amorphous mixed oxide of indium, gallium and zinc in the atomic proportions 2:3:1, Ga atom (bonded to 4 O; 3.20 Å from the defect) at interstitial H (charge -1; as a hydroxyl; nearest metals Zn at 2.3 Å, Ga at 2.5 Å, In at 2.7 Å, In at 3.0 Å and Ga at 3.1 Å) | HSE06 on r2SCAN geometries (remark: such values missed their lab check; a learned potential made the glass; it may ionize in a larger cell; metals trap two of the electrons, and in HSE06 such forms are almost never as stable as charge +1; includes a lasting rearrangement of the glass) | gallium-71 quadrupolar coupling C_Q -9.3 MHz
amorphous In2O3, O atom (bonded to 4 In; 3.36 Å from the defect) at an O vacancy (charge 0; the missing O was bonded to 4 In; nearest metals In at 2.0 Å, In at 2.1 Å, In at 2.3 Å, In at 2.8 Å and In at 3.4 Å) | LAK on r2SCAN geometries (remark: such values missed their lab check; a learned potential made the glass; the structure isn't a minimum in HSE06; it may ionize in a larger cell) | oxygen-17 quadrupolar coupling C_Q -1.48 MHz